First-principles data

r²SCAN gives La2YRh4Ge3 (space group P-4m2) a heat of formation of -0.95 eV atom⁻¹.
r2SCAN+rVV10 predicts that Y₆GaBi₂ (space group P-62m) has an electric field gradient (EFG) Vzz at gallium nuclei of -7.91 ×10²¹ V/m², an EFG asymmetry parameter η at the Ga site of 0.00, an absolute value of eQV_zz/h at the gallium nucleus of 32.7 MHz, a highest NQR transition frequency for Ga of 16.4 MHz, an electric field gradient (EFG) Vzz at bismuth nuclei of 0.63 ×10²¹ V/m² and an EFG asymmetry parameter η at the Bi site of 0.00.
r²SCAN predicts that Y₃Zr₇Ir₄ (space group C2/m) has an Y 4d orbital occupancy per atom of 1.9, an occupied Y 4d band centre relative to EF of -1.89 eV, a Zr 4d orbital occupancy per atom of 3.1, an occupied Zr 4d band centre relative to EF of -1.98 eV, an Ir 5d orbital occupancy per atom of 8.0 and an occupied Ir 5d band centre relative to EF of -3.09 eV.
r²SCAN gives Sc₂C (space group P6₃/mmc) a reflectance at 450 nm of 40 %, a reflectance at 550 nm of 41 %, a reflectance at 633 nm of 40 % and a reflectance at 650 nm of 40 %.
r²SCAN gives AgCuZrS₃ (space group Cmcm) an atomic volume of 18.6 Å³ per atom.
r2SCAN+rVV10 predicts that Sr₈AuSb₅ (space group I-4) has an energy above hull (E_hull) of 0.0 meV/atom, a cohesive energy of 3.59 eV atom⁻¹, a D_calc of 5.14 g cm⁻³ and a spin-orbit-corrected formation energy per atom of -1.198 eV atom⁻¹.
r2SCAN+rVV10 predicts that Sc₄SnSbTe₂ (space group P2/m) has an atomic volume of 25.3 Å³ per atom.
r²SCAN gives CsTl₅O₈ (space group C2/m) a hole effective mass at 7° from the a* axis of 2.7 m0, a hole effective mass along b of 4.7 m0 and a hole effective mass at 7° from the c axis of 7.5 m0.
r²SCAN predicts that La2Pd2Cu3 (space group C2/m) (remark: metallic, and in good metals electrons carry most of the heat) has a ratio of bulk modulus to shear modulus of 3.18, a speed of sound (longitudinal) of 3.61 km s⁻¹, a transverse sound velocity of 1.70 km s⁻¹, a Debye velocity of 1.91 km s⁻¹, a Debye temperature TD of 209 K and a lower limit of lattice thermal conductivity of 0.53 W/m·K.
r²SCAN predicts that Cr₅Al (space group Cmmm) has an electron band mass of 0.86 m0.
r2SCAN+rVV10 gives LaYAg2Bi4 (space group P4mm) a modulus of rigidity of 27.9 GPa, an elastic modulus (E) of 73.1 GPa, a lateral contraction ratio ν of 0.31, a D_calc of 9.84 g cm⁻³, an inverse volume compressibility of 62.7 GPa and an elastic anisotropy (universal index) of 0.68.
r²SCAN gives Ca₂MgAu₃ (space group P-3m1) a mean interband ε″ (800–2500 nm) of 38.
r²SCAN predicts that La₄Rh₃Au (space group Pmm2) has a La 5d orbital occupancy per atom of 2.1, an occupied La 5d band centre relative to EF of -2.18 eV, a La 4f orbital occupancy per atom of 0.2, an occupied La 4f band centre relative to EF of -1.89 eV, a Rh 4d orbital occupancy per atom of 8.4 and an occupied Rh 4d band centre relative to EF of -2.20 eV.
r²SCAN predicts that Mg₄Pd₅In (space group P4/mmm) has a perceptual lightness L* of 82, a colour parameter a* of 2, a CIELAB b* of 13 and a CIE 1976 a,b chroma of 13.
r2SCAN+rVV10 gives NaAgOsBr₆ (space group P-31c) a mean Bader atomic volume of sodium of 8.9 Å3, a mean Bader atomic volume of silver of 20.3 Å3, a mean Bader atomic volume of osmium of 15.8 Å3 and a mean Bader atomic volume of bromine of 32.8 Å3.
r²SCAN gives ScW₂Mo₃ (space group P4/mmm) a real part ε1 of the complex permittivity for 633 nm light of -2.9 and an ε″(633 nm) of 31.